Computed values

Zr<sub>2</sub>CrMn<sub>2</sub>Fe [C2/m, monoclinic]
functional: LDA
remark: doubtful: it includes the strain energy of another functional's geometry
mixing enthalpy with respect to R-3m Zr<sub>2</sub>CrMn<sub>3</sub> and R-3m Zr<sub>2</sub>CrFe<sub>3</sub>: -36.91 meV per atom

Zr2CrMnFe2 [C2/m]
functional: PBEsol
mixing enthalpy with respect to R-3m Zr<sub>2</sub>CrMn<sub>3</sub> and R-3m Zr<sub>2</sub>CrFe<sub>3</sub>: -2.166 meV per atom
VRH Poisson's ratio: 0.354
longitudinal wave speed c<sub>L</sub> in a polycrystal: 5.660 km s⁻¹
polycrystalline transverse sound velocity: 2.692 km s⁻¹
Debye temperature from elastic constants: 375.1 K